Compound & Space group & Functional & Remark & Result \\
\hline
Sr$_2$Sb & P4/nmm, #129 & r2SCAN+rVV10 shifted to the HSE06 gap & - & ordinary refractive index at 589 nm 3.46; refractive index for 589 nm light polarised parallel to the c-axis 3.42 \\
HfTi$_2$Ni$_3$PdAs$_4$ & Pm, #6 & DFT-r2SCAN & - & hafnium 5d occupation number per atom 3.1; DOS-weighted average of E − E$_F$ over occupied Hf 5d states -3.36 eV; titanium 3d occupation number per atom 3.0; DOS-weighted average of E − E$_F$ over occupied Ti 3d states -2.37 eV; nickel 3d occupation number per atom 8.9; DOS-weighted average of E − E$_F$ over occupied Ni 3d states -2.30 eV \\
CaMg$_2$Sn$_3$ & Cmmm, #65 & DFT-r2SCAN & - & Ca-3d N(E$_F$) per eV per Ca atom 0.35; Sn-5s N(E$_F$) per eV per Sn atom 0.065; Sn-5p N(E$_F$) per eV per Sn atom 0.43 \\
CH$_8$BN & Pnma, #62 & r2SCAN+rVV10 shifted to the HSE06 gap & - & index of refraction along a at a wavelength of 589 nm 1.56; real part of the refractive index for E ∥ b at 589 nm 1.57; refractive index for 589 nm light polarised parallel to the c-axis 1.53 \\
La2Cu2O5 & Pbam & DFT-HSE06 & - & calculated bandgap 3.1 eV \\
Pd$_{14}$ZnAl & P4/mmm, #123 & DFT-r2SCAN & - & Pd-4d N(E$_F$) per eV per Pd atom 1.18; Zn-3d N(E$_F$) per eV per Zn atom 0.006; Al-3p N(E$_F$) per eV per Al atom 0.16 \\
MnNiZn$_6$ & P4/mmm, #123 & DFT-r2SCAN & metallic, and in good metals electrons carry most of the heat & K/G 2.17; longitudinal wave velocity 4.78 km s⁻¹; transverse sound velocity 2.56 km s⁻¹; average sound velocity 2.85 km s⁻¹; T$_{Debye}$ 359 K; κ$_{ph}$,min 0.99 W/mK \\
Cu12GaAl3 & P4/mmm & DFT-r2SCAN & - & unscreened Drude plasma energy 8.58 eV; lowest plasmon frequency 16.64 eV; Q$_{LSP}$ (−ε′/ε″) at 633 nm 2.0; solar-weighted absorptance of an optically thick sample 22 %; visible light transmission (VLT) through a 10 nm film 46 %; width of the hyperbolic frequency range 0.00 eV \\
Mg$_3$NiPd$_2$ & P4/mmm, #123 & DFT-r2SCAN & - & plasma frequency ω$_p$ 6.38 eV; v$_F$,rms 8.00 ×10⁵ m/s; λ × ρ$_0$ 10.5 ×10⁻¹⁶ Ω m²; lowest plasma frequency ω$_p$ 5.86 eV; maximum plasma frequency 7.29 eV; figure of merit ρλ along the optimal transport axis 8.56 ×10⁻¹⁶ Ω m² \\
Y$_2$Ni$_3$CuP$_4$ & P$\bar{4}$m2, #115 & DFT-r2SCAN & - & stiffness coefficient c$_{11}$ 215 GPa; stiffness coefficient c$_{12}$ 97.8 GPa; stiffness coefficient c$_{13}$ 113 GPa; stiffness coefficient c$_{33}$ 230 GPa; stiffness coefficient c$_{44}$ 80.8 GPa; stiffness coefficient c$_{66}$ 49.1 GPa \\
SrTaO$_2$N & Ama2, #40 & r2SCAN shifted to the HSE06 gap & - & calculated blueshift of the absorption onset from the bandgap 0.18 eV; lowest photon energy with direct absorption coefficient α$_{dir}$ ≥ 10 μm⁻¹ 3.13 eV; optical absorption coefficient for vertical transitions at a wavelength of 589 nm 0.00 per μm; ideal solar cell efficiency for a 0.5 μm thick absorber with direct absorption only 15.3 % \\
Ca$_3$Au$_2$Zn & P4/mmm, #123 & DFT-r2SCAN & - & imaginary part of the interband dielectric function at 0.5 eV 28; imaginary part of the interband dielectric function at 0.75 eV 15; imaginary part of the interband dielectric function at 1 eV 6.5; imaginary part of the interband dielectric function at 1.25 eV 4.3; imaginary part of the interband dielectric function at 1.5 eV 3.7; imaginary part of the interband dielectric function at 2 eV 3.1 \\
Y2ZnAl2 & P4/mbm & DFT-r2SCAN & - & optical reflectivity R at 450 nm 52 %; optical reflectivity R at 550 nm 54 %; optical reflectivity R at 633 nm 53 %; optical reflectivity R at 650 nm 53 % \\
BaV$_3$O$_8$ & P2$_1$/m, #11 & r2SCAN+U & - & stiffness coefficient c$_{46}$ 9.3 GPa \\
TiNb$_3$Ga$_2$ & Cmmm, #65 & DFT-r2SCAN & - & plasma frequency ω$_p$ 3.64 eV; v$_F$,rms 3.66 ×10⁵ m/s; λ × ρ$_0$ 14.8 ×10⁻¹⁶ Ω m²; lowest plasma frequency ω$_p$ 3.02 eV; maximum plasma frequency 3.99 eV; figure of merit ρλ along the optimal transport axis 12.7 ×10⁻¹⁶ Ω m² \\
CaRhIrAl$_2$ & P4/nmm, #129 & DFT-r2SCAN & - & plasma frequency ω$_p$ 3.99 eV; v$_F$,rms 5.67 ×10⁵ m/s; λ × ρ$_0$ 18.3 ×10⁻¹⁶ Ω m²; lowest plasma frequency ω$_p$ 2.97 eV; maximum plasma frequency 4.42 eV; figure of merit ρλ along the optimal transport axis 15.1 ×10⁻¹⁶ Ω m² \\
Li$_2$V$_3$Si$_3$O$_{10}$ & C2/c, #15 & r2SCAN+U & - & E$_{VBM}$ − E$_{VBM}$(opposite spin) 0.01 eV; energy separation between the spin-up and spin-down conduction band minima 0.22 eV \\
Pd$_3$Pt$_7$ & C2/m, #12 & DFT-r2SCAN & metallic, and in good metals electrons carry most of the heat & K/G 3.99; longitudinal wave velocity 4.16 km s⁻¹; transverse sound velocity 1.80 km s⁻¹; average sound velocity 2.04 km s⁻¹; T$_{Debye}$ 245 K; κ$_{ph}$,min 0.71 W/mK \\
SrCo$_2$(PO$_4$)$_2$ & P$\bar{1}$, #2 & DFT-HSE06 & - & calculated bandgap 4.5 eV \\
Pd$_9$Ga$_2$Sb & P4/mmm, #123 & DFT-r2SCAN & - & imaginary part of the interband dielectric function at 0.5 eV 37; imaginary part of the interband dielectric function at 0.75 eV 41; imaginary part of the interband dielectric function at 1 eV 38; imaginary part of the interband dielectric function at 1.25 eV 42; imaginary part of the interband dielectric function at 1.5 eV 49; imaginary part of the interband dielectric function at 2 eV 30 \\
Ca$_2$LaMg & P4mm, #99 & DFT-r2SCAN & - & spontaneous magnetization 0.10 T; spin polarisation at the Fermi level 22 % \\
MgPt$_3$Si$_2$ & C2/m, #12 & DFT-r2SCAN & - & heat of formation -0.7 eV/atom \\
SrRh$_6$Ge$_4$ & P$\bar{6}$m2, #187 & DFT-r2SCAN & - & DOS(E$_F$) 0.38 per eV per atom \\
MgPd3Au2 & P-62m & DFT-r2SCAN & - & Pd-4d N(E$_F$) per eV per Pd atom 0.41; Au-5d N(E$_F$) per eV per Au atom 0.069 \\